According to r2SCAN+rVV10, AsLiTe₂ (space group R3̄m) has a minimum optical phonon frequency at q = 0 of -22 cm^-1 and a frequency of the highest optical mode at the Γ point (LO–TO splitting included) of 298 cm^-1. According to r2SCAN+rVV10, beta-CdIn₂Se₄ (space group I4̄) has a minimum optical phonon frequency at q = 0 of 58 cm^-1 and a maximum phonon frequency ω_max of 232 cm^-1. According to r2SCAN+rVV10, SnP2O7 (space group R-3) has a minimum optical phonon frequency at q = 0 of 105 cm^-1 and a frequency of the highest optical mode at the Γ point (LO–TO splitting included) of 1278 cm^-1. At the r2SCAN+rVV10 level, AgBr₄K₃ (space group R3m) shows a minimum optical phonon frequency at q = 0 of 29 cm^-1, a frequency of the highest optical mode at the Γ point (LO–TO splitting included) of 173 cm^-1 and an average polar-mode frequency ⟨ω⟩ of 72 cm^-1.